Simulation summary

* KHBr2 (P6_3/mmc, no. 194): HSE06 computed min. direct gap 5.605 eV
* Sc2NO (R-3m), neutral Sc vacancy, 28-atom cell: AM05 average DOS within approximately ±0.4 eV of the Fermi level 0.232 states/eV per atom
* scandium zirconium nitride Sc4ZrN4 (I4/m, no. 87): PBEsol (remark: without LO-TO splitting) ω_max(Γ) 545 1/cm
* Ge5Si (P21/m): SCAN (remark: doubtful: it includes the strain energy of another functional's geometry) formation energy 0.01 eV per atom
* rubidium copper zirconium sulfide Rb2Cu2ZrS4 (P-1, no. 2), Ra_{Rb} defect, 1 of 6 replaced: PET-MAD-S 1.6 (machine-learned potential) substitution energy -0.71 eV
* tungsten ruthenium silicide WRu3Si2 (P4/mmm, no. 123), (110) surface plane, 8.1 Å thick film: HSE06 (remark: doubtful) average DOS within approximately ±0.2 eV of the Fermi level 0.262 states/eV per atom
* GdV6Sn6 (P6/mmm), Bi substituting for Sn (6-fold site), 1 in 18: PBEsol average DOS within approximately ±0.4 eV of the Fermi level 0.674 states/eV per atom, spin polarisation of the electronic states near the Fermi level -6.42 %, total magnetization of the cell 20.69 Bohr magnetons, largest atomic spin magnetic moment 7.039 Bohr magnetons
* strontium magnesium palladium phosphide SrMgPd5P2 (P4/mmm, no. 123), Se_{P} defect, 1 of 8 replaced: r2SCAN substitution energy 0.36 eV
* AgAlSe2 (P3m1), (11-20) surface, 5.6 Å film: HSEsol ionization potential (IP) 6.20 eV
* lanthanum platinum nitride La2PtN2 (I4/mmm, no. 139): vdW-DF-cx (remark: doubtful: it includes the strain energy of another functional's geometry) formation energy -1.41 eV per atom
* Ti2Hf3C2N3 (Imm2, no. 44), (010) surface plane, 6.7 Å thick film: HSE06 computed band-gap energy 0.00 eV
* Mg3Zn9Al2 (Immm): MACE-MPA-0 (machine-learned potential) softest optical mode frequency at q = 0 (negative if unstable) 32.02 1/cm